monoclinic MoTiZr₂Si₈ (P2); PBEsol; density of states within about 0.4 eV of the Fermi energy 0.332 states/eV per atom
CaPdPb (P-62m), Au substituting for Pd (next to 3 Ca and 6 Pb), 11.1% Au; LDA; density of states within about 0.4 eV of the Fermi energy 0.471 states/eV per atom